Computed values

When CuGaNiSc [F-43m] is calculated with a learned potential, quasi-harmonic to first order, on a structure that the potential relaxed and DFT didn't, the mean linear thermal expansion at 300 K by a learned potential is 16.0 10⁻⁶/K, the mean linear thermal expansion from 300 to 1000 K by a learned potential is 16.6 10⁻⁶/K, the mean Grüneisen parameter at 300 K by a learned potential is 2.16, the thermal pressure coefficient at 300 K by a learned potential is 5.98 MPa/K, the thermal expansion along a at 300 K by a learned potential is 16.0 10⁻⁶/K and the thermal expansion along b at 300 K by a learned potential is 16.0 10⁻⁶/K. When GaAl2V3O12 [C2] is calculated with a learned potential, quasi-harmonic to first order, on a structure that the potential relaxed and DFT didn't, the mean linear thermal expansion at 300 K by a learned potential is 12.8 10⁻⁶/K, the mean linear thermal expansion from 300 to 1000 K by a learned potential is 14.8 10⁻⁶/K, the mean Grüneisen parameter at 300 K by a learned potential is 0.33 and the thermal pressure coefficient at 300 K by a learned potential is 0.62 MPa/K. We ran a learned potential, quasi-harmonic to first order, on a structure that the potential relaxed and DFT didn't on Al2BeO4 [Pnma] and found that its mean linear thermal expansion at 300 K by a learned potential is 5.3 10⁻⁶/K, its mean linear thermal expansion from 300 to 1000 K by a learned potential is 7.6 10⁻⁶/K, its mean Grüneisen parameter at 300 K by a learned potential is 1.23, its thermal pressure coefficient at 300 K by a learned potential is 3.72 MPa/K, its thermal expansion along a at 300 K by a learned potential is 5.6 10⁻⁶/K and its thermal expansion along b at 300 K by a learned potential is 5.6 10⁻⁶/K. When it is measured, the linear thermal expansion coefficient is 6 10⁻⁶/K (chrysoberyl, single crystal, along principal axis 1 of 3), the Grüneisen parameter is 1.272 (olivine, 298 K, ultrasonic pulse) and the linear thermal expansion coefficient is 6.5 10⁻⁶/K (single crystal). When B12MoTi3V2 [P6/mmm] is calculated with a learned potential, quasi-harmonic to first order, on a structure that the potential relaxed and DFT didn't, the mean linear thermal expansion at 300 K by a learned potential is 5.6 10⁻⁶/K, the mean linear thermal expansion from 300 to 1000 K by a learned potential is 7.5 10⁻⁶/K, the mean Grüneisen parameter at 300 K by a learned potential is 1.47, the thermal pressure coefficient at 300 K by a learned potential is 4.40 MPa/K, the thermal expansion along a at 300 K by a learned potential is 3.8 10⁻⁶/K and the thermal expansion along b at 300 K by a learned potential is 3.8 10⁻⁶/K. When GeO2 [P21/c] is calculated with a learned potential, quasi-harmonic to first order, on a structure that the potential relaxed and DFT didn't, the mean linear thermal expansion at 300 K by a learned potential is 4.6 10⁻⁶/K, the mean linear thermal expansion from 300 to 1000 K by a learned potential is 6.2 10⁻⁶/K, the mean Grüneisen parameter at 300 K by a learned potential is 1.19 and the thermal pressure coefficient at 300 K by a learned potential is 3.61 MPa/K. In experiments on GeO2 (amorphous), the linear thermal expansion coefficient is 6 10⁻⁶/K (glass). In experiments on GeO2 (rutile, P42/mnm), the Grüneisen parameter is 1.166 (293 K, thermal, from Hill average bulk modulus, ultrasonic pulse). When Ir2MgZn5 [P4/mmm] is calculated with a learned potential, quasi-harmonic to first order, on a structure that the potential relaxed and DFT didn't, the mean linear thermal expansion at 300 K by a learned potential is 13.2 10⁻⁶/K, the mean linear thermal expansion from 300 to 1000 K by a learned potential is 13.7 10⁻⁶/K, the mean Grüneisen parameter at 300 K by a learned potential is 1.98, the thermal pressure coefficient at 300 K by a learned potential is 5.51 MPa/K, the thermal expansion along a at 300 K by a learned potential is 11.6 10⁻⁶/K and the thermal expansion along b at 300 K by a learned potential is 11.6 10⁻⁶/K. When BeF7LiTi [R3] is calculated with a learned potential, quasi-harmonic to first order, on a structure that the potential relaxed and DFT didn't, the mean linear thermal expansion at 300 K by a learned potential is 21.7 10⁻⁶/K, the mean Grüneisen parameter at 300 K by a learned potential is 0.39, the thermal pressure coefficient at 300 K by a learned potential is 0.81 MPa/K, the thermal expansion along a at 300 K by a learned potential is 40.0 10⁻⁶/K, the thermal expansion along b at 300 K by a learned potential is 40.0 10⁻⁶/K and the thermal expansion along c at 300 K by a learned potential is -14.7 10⁻⁶/K. We ran a learned potential, quasi-harmonic to first order, on a structure that the potential relaxed and DFT didn't on Ni3CoO4 [I4/mmm] and found that its mean linear thermal expansion at 300 K by a learned potential is 9.7 10⁻⁶/K, its mean linear thermal expansion from 300 to 1000 K by a learned potential is 11.3 10⁻⁶/K, its mean Grüneisen parameter at 300 K by a learned potential is 1.62, its thermal pressure coefficient at 300 K by a learned potential is 5.97 MPa/K, its thermal expansion along a at 300 K by a learned potential is 9.8 10⁻⁶/K and its thermal expansion along b at 300 K by a learned potential is 9.8 10⁻⁶/K.